Computed values

1. a-SiO2 at a surface coverage of 4.1 OH/nm², reaction O-H* + SiHCl3 → O-SiCl3* + H2 (first ligand exchange), simulation cell of area 1.45 nm²: HSE06-D3(BJ)//r2SCAN+rVV10 (remark: one patch of a glass that a learned potential made) lowest unoccupied eigenvalue of the final-state slab (E_vac = 0, any gas-phase product removed) -1.75 eV